First-principles data

According to DFT-r2SCAN, CaCrF6 (R-3m) has a theoretical density of 3.706 g/cc, an average nearest-neighbour interatomic distance of 1.909 Å, an a-axis length of 6.911 Å, a cell parameter along the c axis of 6.696 Å and a mean bond length between the Ca site and its 12 nearest neighbours of 2.609 Å.